We ran r2SCAN+rVV10 on a metal-ferroelectric-metal stack of (111)-oriented Pca2_1 Hf0.5Zr0.5O2 and Ir(111) electrodes at zero bias (6 cation planes thick, ordered alloy, fcc Ir strained to fit the film, abrupt single-domain model, polarization counted from cubic fluorite, with 1/2 O added for each outermost cation at its top interface, polarized away from the top interface) (remark: not checked against measurements; includes any change in the interface's reconstruction) and found that its energy change from the stoichiometric interface (relative to O2 at 0 K, uncorrected) is -1.39 eV per O added.
We ran PBEsol with a finer k-mesh on r2SCAN+rVV10 geometries on a shorted capacitor of polar (Pca21) Hf0.5Zr0.5O2 (001) between N-ended TiN(111) electrodes (8 cation planes thick, ordered alloy, rock-salt TiN strained to fit the film, abrupt single-domain model, polarization counted from cubic fluorite, with 1/2 O added for each outermost cation at its top interface, polarized toward the top interface) (remark: not checked against measurements; an electrode reconstructed; an electrode reconstructed in the reference capacitor; includes any change in the interface's reconstruction) and found that its energy change from the stoichiometric interface (relative to O2 at 0 K, uncorrected) is -1.70 eV per O added.